When CuAu-ordered Ga$_{0.5}$Al$_{0.5}$N (P = 2.5 GPa) is calculated with AM05, the theoretical bandgap is 2.9 eV.